Calculated properties

* hcp Zn [P63/mmc], +2% uniaxial deformation along [0001]: PET-OMat-S (machine-learned potential) elastic strain energy 0.221 meV atom⁻¹, longitudinal stress in uniaxial tension (+) or compression (−) 0.242 GPa
* SiO2 [Fd-3m], +2.4% uniaxial deformation along [111]: DFT-LDA elastic strain energy 6.063 meV atom⁻¹, longitudinal stress in uniaxial tension (+) or compression (−) 4.780 GPa
* ordered Ca3Si0.5Ge0.5O [Imm2], +1.6% uniaxial deformation along [100]: DFT (PBE) elastic strain energy 1.789 meV atom⁻¹, longitudinal stress in uniaxial tension (+) or compression (−) 1.768 GPa
* Sr2TiSnO6 [I4/m], +1.6% uniaxial deformation along [100]: rigid-ion Morse (force field) (remark: doubtful: this method may have relaxed the cell to another structure than the given one) elastic strain energy 2.403 meV atom⁻¹, longitudinal stress in uniaxial tension (+) or compression (−) 3.733 GPa
* ordered NiGe0.125Si0.875 [Pm], +3.6% [001] uniaxial strain, lateral dimensions fixed: DFT (PBE) (remark: doubtful) elastic strain energy 11.17 meV atom⁻¹
* wurtzite BN, biaxially strained by +2.4% in the (0001) plane: DFT (r2SCAN) elastic strain energy 21.60 meV atom⁻¹, mean in-plane stress (negative in compression) 23.69 GPa
* Pd3As2Se2 [C2/m], sheared by +1.8% between the [010] and [001] axes: MACE-MPA-0 (machine-learned potential) elastic strain energy 0.207 meV atom⁻¹, stress in shear 0.187 GPa
* Ge5Si9 [R3m], (10-10) biaxial strain, ε∥ = +3%, ε⊥ = 0: DFT (PBE) elastic strain energy 22.21 meV atom⁻¹, mean in-plane stress (negative in compression) 5.147 GPa
* GeSi3 [Cm], -2% biaxial strain in the (001) plane: GFN1-xTB (tight binding) elastic strain energy 10.06 meV atom⁻¹, mean in-plane stress (negative in compression) -3.673 GPa
* cubic SrTiO3 [Pm-3m], -1.5% uniaxial strain along [111]: DFT (PBEsol) elastic strain energy 2.485 meV atom⁻¹, longitudinal stress in uniaxial tension (+) or compression (−) -4.333 GPa
* CuZr [Cm], biaxially strained by -2.4% in the (100) plane: EAM (force field) (remark: doubtful: it relaxed to a cell whose proportions differ from the given one's by over 8%) elastic strain energy 9.111 meV atom⁻¹, mean in-plane stress (negative in compression) -3.126 GPa
* SrMg3 [P63/mmc], biaxially strained by +2.25% in the (0001) plane: DFT (r2SCAN) (remark: doubtful) elastic strain energy 3.334 meV atom⁻¹
* Al2PAs [P-4m2], +4.5% shear strain between [001] and [110]: PBE+D3 elastic strain energy 7.753 meV atom⁻¹, stress in shear 2.531 GPa
* HfWCoSi2 [I-4m2], biaxially strained by +3% in the (001) plane: PET-OMat-S (machine-learned potential) elastic strain energy 13.28 meV atom⁻¹, mean in-plane stress (negative in compression) 4.018 GPa
* Ca2HgSb [Fm-3m], biaxially strained by +2% in the (111) plane: PET-OMat-S (machine-learned potential) elastic strain energy 4.134 meV atom⁻¹, mean in-plane stress (negative in compression) 1.147 GPa
* ordered WSe0.5Te1.5 [P3m1], biaxially strained by -0.8% in the (0001) plane: SevenNet-l3i5+D3(BJ) (machine-learned potential) elastic strain energy 1.529 meV atom⁻¹, mean in-plane stress (negative in compression) -1.331 GPa